compound & symmetry & system & functional & remark & transverse ordinary magnetoresistance Δρ/ρ0 (three-axis mean, B × mean free path = 100 T·nm) [%] & transverse ordinary magnetoresistance Δρ/ρ0 (three-axis mean, B × mean free path = 1000 T·nm) [%] & longitudinal orbital MR (three-axis average, field × mean free path = 100 T nm) [%] & longitudinal orbital MR (three-axis average, field × mean free path = 1000 T nm) [%] \\
\hline
BaMg2Pb2 & P4/nmm & r2SCAN structure & r²SCAN + Boltzmann transport with a constant mean free path & not checked against measurements & 2.6 & 120 & 1.3 & 22 \\
Pt5CdAs & P4/mmm & r2SCAN structure & r²SCAN + spin-orbit coupling + Boltzmann transport with a constant mean free path & not checked against measurements & 1.3 & 34 & 0.39 & 12 \\
CaSn3 & Pm-3m & r2SCAN structure & r²SCAN + spin-orbit coupling + Boltzmann transport with a constant mean free path & not checked against measurements; the lattice has imaginary phonons at 295 K in one or more functionals & 6.9 & 130 & 2.1 & 24 \\
Cs & Im-3m & r2SCAN structure & HSE06 + Boltzmann transport with a constant mean free path & not checked against measurements & 0.011 & 0.38 & 0.008 & 0.29 \\
Sr4Bi3 & I-43d & r2SCAN structure & HSE06 + Boltzmann transport with a constant mean free path & not checked against measurements; without dispersion, so weakly bound layers or chains may lie too far apart & 0.63 & 11 & 0.60 & 6.7 \\
NaLuPd6O8 & Pm-3 & r2SCAN structure & r²SCAN + Boltzmann transport with a constant mean free path & not checked against measurements; it has a gap, or nearly one, in some functional, so may be no metal & 5.2 & 140 & 2.0 & 23 \\
BaZnSn & P63/mmc & r2SCAN structure & r²SCAN + spin-orbit coupling + Boltzmann transport with a constant mean free path & not checked against measurements & 1.9 & 87 & 0.11 & 2.7 \\
Pt3Ge & I4/mcm & r2SCAN structure & PBEsol + Boltzmann transport with a constant mean free path & not checked against measurements; the lattice has imaginary phonons at 295 K in one or more functionals & 3.9 & 150 & 1.0 & 12 \\
ZrPtGe & Pnma & r2SCAN structure, axes b < a < c & PBEsol + Boltzmann transport with a constant mean free path & not checked against measurements; its Fermi surface is small, so slight doping could change this greatly & 4.6 & 160 & 0.96 & 15 \\
Y5Si3C & P63/mcm & r2SCAN structure & PBEsol + Boltzmann transport with a constant mean free path & not checked against measurements & 2.8 & 48 & 1.3 & 19 \\
C14 LaOs2 & - & r2SCAN structure & r²SCAN + spin-orbit coupling + Boltzmann transport with a constant mean free path & not checked against measurements & 1.4 & 44 & 0.35 & 8.7 \\
La2IrIn8 & P4/mmm & r2SCAN structure & r²SCAN + spin-orbit coupling + Boltzmann transport with a constant mean free path & not checked against measurements & 3.5 & 75 & 1.8 & 24 \\
BaPdSn3 & I4mm & r2SCAN structure & r²SCAN + spin-orbit coupling + Boltzmann transport with a constant mean free path & not checked against measurements & 2.0 & 51 & 1.2 & 20 \\
Lu3BC3 & Cmcm & r2SCAN structure, axes a < b < c & r²SCAN + Boltzmann transport with a constant mean free path & not checked against measurements & 1.1 & 39 & 0.17 & 2.3 \\
LuRuB4 & Pbam & r2SCAN structure, axes c < a < b & r²SCAN + spin-orbit coupling + Boltzmann transport with a constant mean free path & not checked against measurements & 1.9 & 47 & 0.26 & 5.2 \\
L21 Ni2NbSn & - & r2SCAN structure & r²SCAN + spin-orbit coupling + Boltzmann transport with a constant mean free path & not checked against measurements; the lattice has imaginary phonons at 295 K in one or more functionals & 0.27 & 10 & 0.25 & 10 \\
Li13Sn5 & P-3m1 & r2SCAN structure & LAK + Boltzmann transport with a constant mean free path & not checked against measurements & 1.8 & 60 & 1.2 & 26 \\
Cd3In & Pm-3m & r2SCAN structure & LAK + Boltzmann transport with a constant mean free path & not checked against measurements; the lattice has imaginary phonons at 295 K in one or more functionals & 2.6 & 52 & 2.2 & 37 \\
SrNi2Ge2 & I4/mmm & r2SCAN structure & r²SCAN + spin-orbit coupling + Boltzmann transport with a constant mean free path & not checked against measurements & 1.2 & 32 & 0.65 & 14 \\
niobium (Nb) & Im-3m & r2SCAN structure & r²SCAN + Boltzmann transport with a constant mean free path & not checked against measurements & 0.18 & 9.2 & 0.086 & 3.0 \\
Y2Rh3Sn5 & Cmc21 & r2SCAN structure, axes a < c < b & r²SCAN + Boltzmann transport with a constant mean free path & not checked against measurements & 3.6 & 80 & 1.4 & 22 \\
Rh3Ga5 & P-1 & r2SCAN structure, axes a < b < c & HSE06 + Boltzmann transport with a constant mean free path & not checked against measurements & 2.3 & 69 & 0.74 & 15 \\
K4P3 & Cmcm & r2SCAN structure, axes a < b < c & PBEsol + Boltzmann transport with a constant mean free path & not checked against measurements; without dispersion, so weakly bound layers or chains may lie too far apart & 0.40 & 31 & 0.16 & 7.7 \\
Nb2SnC MAX phase & P63/mmc & r2SCAN structure & PBEsol + Boltzmann transport with a constant mean free path & not checked against measurements & 0.71 & 24 & 0.24 & 7.2 \\